First-principles data

[r2SCAN meta-GGA] Rh (Fm-3m), cleavage through a sheet of Mo on Rh sites in the (111) plane, 4.0 Mo per nm² or 1 per 4 primitive cells of the plane, neutral cell, cut between atomic planes 2.19 Å apart (remark: not checked against measurements; r2SCAN probably overstates the clean faces' magnetism): W_sep(with Mo) − W_sep(pure) per Mo atom for rigid cleavage = 0.57 eV, ideal cleavage strength (rigid separation) = 36.3 GPa, relative change in peak traction with respect to the pure crystal = 5.1 %